Pb4Sn2Se5Te (P3m1) was studied in PET-OMAD-S (machine-learned potential), where its G_VRH equals 22.63 GPa, its E_Hill equals 58.46 GPa, its second-order elastic constant C11 equals 77.13 GPa, its second-order elastic constant C12 equals 24.91 GPa, its second-order elastic constant C13 equals 39.28 GPa and its second-order elastic constant C33 equals 60.32 GPa.
Co3 Cr1 (Pm-3m) was studied in PET-OMat-S (machine-learned potential), where its G_VRH equals 127.6 GPa, its E_Hill equals 285.0 GPa, its second-order elastic constant C11 equals 223.4 GPa, its second-order elastic constant C12 equals 74.35 GPa, its second-order elastic constant C44 equals 182.8 GPa and its Hill-averaged Poisson ratio equals 0.117.
Ba2UNiO6 (Fm-3m) was studied in GGA-PBEsol, where its G_VRH equals 56.15 GPa, its E_Hill equals 147.1 GPa, its largest atomic spin magnetic moment equals 1.460 Bohr magnetons, its Hill-averaged Poisson ratio equals 0.310, its vL (polycrystal) equals 5.085 km s⁻¹ and its polycrystalline shear wave velocity equals 2.667 km s⁻¹.
C2H8Cl2N4S2Zn (P-1) was studied in MACE-MPA-0+D3(BJ) (machine-learned potential), where its G_VRH equals 4.75 GPa, its E_Hill equals 12.74 GPa and its Hill-averaged Poisson ratio equals 0.341.
Within MACE-MPA-0 (machine-learned potential), CrTi3C2N2 (P3m1) is found to have a G_VRH of 111.7 GPa, an E_Hill of 293.6 GPa, a second-order elastic constant C11 of 457.1 GPa, a second-order elastic constant C12 of 140.0 GPa, a second-order elastic constant C13 of 171.3 GPa and a second-order elastic constant C33 of 494.5 GPa.
Mg2 Se2 Te1 Zn1 (I-4m2) was studied in GGA-PBEsol, where its G_VRH equals 15.61 GPa, its E_Hill equals 42.25 GPa, its second-order elastic constant C11 equals 76.29 GPa, its second-order elastic constant C12 equals 26.07 GPa and its second-order elastic constant C13 equals 41.31 GPa.
Pt1 Rh2 Sr2 (Immm) was studied in PET-OMat-S (machine-learned potential), where its G_VRH equals 29.63 GPa, its E_Hill equals 78.98 GPa, its Hill-averaged Poisson ratio equals 0.333, its vL (polycrystal) equals 3.776 km s⁻¹, its polycrystalline shear wave velocity equals 1.890 km s⁻¹ and its Debye temperature from elastic constants equals 221.7 K.
Within MACE-MPA-0 (machine-learned potential), Mg2 O5 Y2 (P63/mmc) (lattice parameters set to Mg2Sc2O5 values) is found to have a G_VRH of 38.82 GPa, an E_Hill of 109.8 GPa, a second-order elastic constant C11 of 318.8 GPa, a second-order elastic constant C12 of 277.2 GPa, a second-order elastic constant C13 of 128.3 GPa and a second-order elastic constant C33 of 273.4 GPa.
Within PET-OMAD-S (machine-learned potential), Al3 In1 N6 Sc2 (P1) is found to have a G_VRH of 65.25 GPa, an E_Hill of 172.9 GPa, a Hill-averaged Poisson ratio of 0.325, a vL (polycrystal) of 7.804 km s⁻¹, a polycrystalline shear wave velocity of 3.977 km s⁻¹ and a Debye temperature from elastic constants of 573.2 K.
Li9NO3 (Pm-3m) was studied in MACE-MPA-0+D3(BJ) (machine-learned potential), where its G_VRH equals 71.12 GPa, its E_Hill equals 172.3 GPa, its second-order elastic constant C11 equals 193.5 GPa, its second-order elastic constant C12 equals 52.41 GPa, its second-order elastic constant C44 equals 71.51 GPa and its Hill-averaged Poisson ratio equals 0.211.
Within MACE-MPA-0 (machine-learned potential), Sn3Bi2Se6 (P-31m) is found to have a G_VRH of 15.78 GPa, an E_Hill of 41.32 GPa, a second-order elastic constant C11 of 51.78 GPa, a second-order elastic constant C12 of 26.94 GPa, a second-order elastic constant C13 of 26.33 GPa and a second-order elastic constant C33 of 63.85 GPa.
Within PET-OMat-S (machine-learned potential), Cd1 Cu2 Te4 Ti1 (I-42m) is found to have a G_VRH of 12.18 GPa, an E_Hill of 33.64 GPa, a second-order elastic constant C11 of 56.73 GPa, a second-order elastic constant C12 of 41.18 GPa, a second-order elastic constant C13 of 42.00 GPa and a second-order elastic constant C33 of 61.16 GPa.
Within PET-OMat-S (machine-learned potential), Co2 Ir12 Ni1 (I4/m) is found to have a G_VRH of 177.7 GPa, an E_Hill of 444.0 GPa, a second-order elastic constant C11 of 500.4 GPa, a second-order elastic constant C12 of 186.8 GPa, a second-order elastic constant C13 of 204.0 GPa and a second-order elastic constant C33 of 463.9 GPa.
O3 Pt1 Sr1 (Cmcm) was studied in MACE-MPA-0+D3(BJ) (machine-learned potential), where its G_VRH equals 62.69 GPa, its E_Hill equals 164.3 GPa, its Hill-averaged Poisson ratio equals 0.310, its vL (polycrystal) equals 5.097 km s⁻¹, its polycrystalline shear wave velocity equals 2.674 km s⁻¹ and its Debye temperature from elastic constants equals 383.4 K.
Within PET-OMAD-S (machine-learned potential), As1 Nb6 P3 Sc2 (Amm2) is found to have a G_VRH of 45.77 GPa, an E_Hill of 125.4 GPa, a Hill-averaged Poisson ratio of 0.370, a vL (polycrystal) of 5.679 km s⁻¹, a polycrystalline shear wave velocity of 2.582 km s⁻¹ and a Debye temperature from elastic constants of 340.9 K.
As4 Ge1 In2 Zn1 (I-42m) was studied in SG4, where its G_VRH equals 29.65 GPa, its E_Hill equals 76.62 GPa, its second-order elastic constant C11 equals 87.32 GPa, its second-order elastic constant C12 equals 47.44 GPa, its second-order elastic constant C13 equals 48.81 GPa and its second-order elastic constant C33 equals 88.58 GPa.